Task: estimate the PBE+D3(BJ) result for ordered In0.75Ga0.25S [Cm].
Answer: average S-site bond length (3 nearest neighbors) 2.487 Å

Task: estimate the rev-vdW-DF2 result for PdS4Zr [P2/m].
Answer: average S-site bond length (3 nearest neighbors) 2.500 Å

Q: What does PBE+D3(BJ) give for InS [C2/m]?
A: The average S-site bond length (3 nearest neighbors) is 2.584 Å.

Q: What does PBE+D3(BJ) give for ordered In0.5Ga0.5S [Pm]?
A: The average S-site bond length (3 nearest neighbors) is 2.438 Å.

Task: estimate the DFT-LDA result for O6S2Si [P21/c].
Answer: average S-site bond length (3 nearest neighbors) 1.549 Å

Q: What does rVV10 give for IrOsS4 [P2/m]?
A: The average S-site bond length (3 nearest neighbors) is 2.404 Å.

Task: estimate the r²SCAN+D3(BJ) result for HfPtS4 [P2/m].
Answer: average S-site bond length (3 nearest neighbors) 2.477 Å

Task: estimate the GGA-PBEsol result for Nb2S8TiV [C2/m].
Answer: average S-site bond length (3 nearest neighbors) 2.396 Å

Q: What does PBE+D3(BJ) give for PtS4Ta [P2/m]?
A: The average S-site bond length (3 nearest neighbors) is 2.443 Å.

Q: What does r²SCAN+D3(BJ) give for MoReS4 [Cm]?
A: The average S-site bond length (3 nearest neighbors) is 2.401 Å.